GaAlP2 (R3m), neutral Al-on-Ga antisite, 28-atom cell, from the pure elements | PBE (remark: doubtful: it includes the strain energy of another functional's geometry) | defect formation energy: -0.5 eV
MgSn2SSe2 (P-3m1), neutral Sn-on-S antisite, 24-atom cell, from the pure elements | optB88-vdW (remark: doubtful: it includes the strain energy of another functional's geometry) | defect formation energy: 2.9 eV
rhombohedral KRbSn2O3 (R-3m), neutral potassium-on-rubidium antisite defect, 28-atom host supercell, chemical potentials taken from the elemental phases | LDA | defect formation energy: 0.0 eV
triclinic Hf2ZrSn3N8 (P1), neutral nitrogen vacancy defect (site 5 of 8), 28-atom host supercell, chemical potentials taken from the elemental phases | RPBE (remark: doubtful: it includes the strain energy of another functional's geometry) | defect formation energy: 0.9 eV
tetragonal Ca6PBiCl6 (P4/mmm), neutral interstitial copper atom, 28-atom host supercell, chemical potentials taken from the elemental phases | PET-OMat-S (machine-learned potential) | defect formation energy: 1.7 eV
rhombohedral ordered FeSi0.75Ge0.25 (R3), neutral silicon-on-iron antisite defect (next to 6 Fe, 1 Ge and 6 Si), 32-atom host supercell, chemical potentials taken from the elemental phases | r2SCAN+rVV10 (remark: doubtful: it includes the strain energy of another functional's geometry) | defect formation energy: 0.9 eV
trigonal Hf2TiCN2 (P3m1), neutral nitrogen vacancy defect (next to 6 Hf), 24-atom host supercell, chemical potentials taken from the elemental phases | PET-MAD-S 1.6 (machine-learned potential) | defect formation energy: 3.8 eV
trigonal In3P2As (P3m1), neutral indium-on-phosphorus antisite defect (site 2 of 2), 24-atom host supercell, chemical potentials taken from the elemental phases | RPBE (remark: doubtful: it includes the strain energy of another functional's geometry) | defect formation energy: 2.8 eV
trigonal HfNbCrN3 (P3m1), neutral nitrogen vacancy defect (next to 3 Cr), 24-atom host supercell, chemical potentials taken from the elemental phases | PBE (remark: doubtful: the cells may differ in a second way, such as a distortion that only some of them made, so their differences needn't come from the stated change) | defect formation energy: 0.7 eV
tetragonal RbInS2 (I4/mcm), neutral indium interstitial, 32-atom host supercell, chemical potentials taken from the elemental phases | PET-OMat-S (machine-learned potential) | defect formation energy: 2.4 eV
trigonal RbLiCu2Te2 (P-3m1), neutral copper-on-lithium antisite defect, 24-atom host supercell, chemical potentials taken from the elemental phases | PET-OMat-S+D3(BJ) (machine-learned potential) | defect formation energy: 1.9 eV
monoclinic ordered W0.5Mo0.5O3 (Pc), neutral tungsten interstitial, 32-atom host supercell, chemical potentials taken from the elemental phases | PBE (remark: doubtful: it includes the strain energy of another functional's geometry) | defect formation energy: -0.5 eV
tetragonal ReSTe (I-4m2), neutral sulfur vacancy defect, 24-atom host supercell, chemical potentials taken from the elemental phases | PBEsol (remark: doubtful: it includes the strain energy of another functional's geometry) | defect formation energy: 4.6 eV
Cd2STe (R3m), neutral Te-on-S antisite (site 1 of 2), 32-atom cell, from the pure elements | PBEsol | defect formation energy: 0.4 eV
monoclinic ordered Ga0.5Al0.5As (Cm), neutral arsenic vacancy defect (site 1 of 8), 32-atom host supercell, chemical potentials taken from the elemental phases | PBE+D3(BJ) (remark: doubtful: it includes the strain energy of another functional's geometry) | defect formation energy: 3.2 eV
monoclinic SnPbSi4Ge6 (Pm), neutral germanium vacancy defect (site 6 of 6), 24-atom host supercell, chemical potentials taken from the elemental phases | SevenNet-l3i5 (machine-learned potential) | defect formation energy: 1.7 eV
tetragonal ThAl4C4 (I4/m), neutral aluminum vacancy defect, 27-atom host supercell, chemical potentials taken from the elemental phases | r2SCAN | defect formation energy: 6.3 eV
delafossite ScCuO2 (R-3m), neutral Li interstitial, 28-atom cell, from the pure elements | PET-OMAD-S (machine-learned potential) | defect formation energy: -0.5 eV
BiSbTe3, neutral antimony-on-tellurium antisite defect (next to 4 Bi and 2 Sb) in a sheet, 20-atom host supercell, chemical potentials taken from the elemental phases | PBE (remark: doubtful: it includes the strain energy of another functional's geometry) | defect formation energy: 1.2 eV
rhombohedral Hf2Zr2N3 (R3m), neutral nitrogen vacancy defect (next to 6 Zr), -0.8% biaxial strain in the (0001) plane of the ordered structure, 28-atom supercell, referenced to the pure elements | MACE-MPA-0 (machine-learned potential) | defect formation energy: 3.4 eV
SrMgSe2 (R-3m), neutral Se vacancy, under -1.5% of biaxial strain in the (0001) plane ({111} on the underlying cubic axes), 28-atom cell, from the pure elements | PBE (remark: doubtful: it includes the strain energy of another functional's geometry) | defect formation energy: 4.4 eV
WMoSe3Te (P3m1), neutral Se-on-Te antisite, 24-atom cell, from the pure elements | PBE+D3(BJ) | defect formation energy: -0.7 eV
hexagonal SiO2 (silica) (P6_322), neutral interstitial lithium atom, supercell of 36 atoms, under oxygen-rich conditions | SevenNet-0 (machine-learned potential) | defect formation energy: -0.3 eV
Cd4SSe3 (Cm), neutral Cd vacancy (site 1 of 4), 32-atom cell, from the pure elements | RPBE (remark: doubtful: it includes the strain energy of another functional's geometry) | defect formation energy: 2.8 eV
Ti2N2ClBr, neutral titanium vacancy defect (site 2 of 2) in a sheet, 24-atom host supercell, chemical potentials taken from the elemental phases | PBEsol | defect formation energy: 11.6 eV
defect chalcopyrite zinc aluminum selenide, neutral zinc-on-aluminum antisite defect (site 2 of 2), 35-atom host supercell, chemical potentials taken from the elemental phases | PET-OMat-S (machine-learned potential) | defect formation energy: 1.3 eV
triclinic BiSb5Te9 (P1), neutral antimony-on-tellurium antisite defect (site 9 of 9), 30-atom host supercell, chemical potentials taken from the elemental phases | optB86b-vdW (remark: doubtful: it includes the strain energy of another functional's geometry) | defect formation energy: 0.8 eV
rhombohedral CsRbO6Cl2 (R3m), neutral chlorine vacancy defect (site 2 of 2), 30-atom host supercell, chemical potentials taken from the elemental phases | PBE | defect formation energy: 1.3 eV
monoclinic Na2GaAlO4 (C2/m), neutral oxygen vacancy defect (next to 2 Al and 1 Ga), 32-atom host supercell, chemical potentials taken from the elemental phases | SevenNet-l3i5 (machine-learned potential) | defect formation energy: 6.1 eV
rock salt lead selenide (Fm-3m), neutral selenium-on-lead antisite defect, supercell of 32 atoms, under selenium-rich conditions | PET-OMat-S (machine-learned potential) | defect formation energy: 1.4 eV
dhcp Pd (P63/mmc), neutral Pd vacancy (site 1 of 2), under +1% of biaxial strain in the (0001) plane, 36-atom cell, from the pure elements | PBE | defect formation energy: 1.3 eV
Cu2GaAlO4 (C2/m), neutral H interstitial, under +2.4% of biaxial strain in the (10-10) plane, 32-atom cell, from the pure elements | PBEsol | defect formation energy: 0.6 eV